Calculated properties

Calculations on Zn₂NiO₃ in P-3m1 (-3% biaxial strain in the (0001) plane) with PET-OMat-S (machine-learned potential) yield a strain energy Es of 18.07 meV atom⁻¹ and an avg. in-plane stress (+ = tension) of -10.15 GPa.